Computed values

An O atom (bonded to 1 In, 1 Ga and 2 Zn; 3.05 Å from the defect) at interstitial H (charge -1; as H on metal; nearest metals Zn at 1.6 Å, In at 1.9 Å, Zn at 2.6 Å, Ga at 3.0 Å and In at 3.3 Å) in a-InGaZnO4 was studied in r2SCAN (remark: not checked against measurements; a learned potential made the glass; usually not the lowest form at this charge; without the cell's charged background, about 0.2 eV higher per unit of positive charge; with the core hole its sign may differ), where its initial-state O 1s binding energy relative to the average for oxygen in the defect-free film equals 0.27 eV and its initial-state O 1s core-level shift (CLS) from the same atom's binding energy in the pristine structure equals 0.01 eV.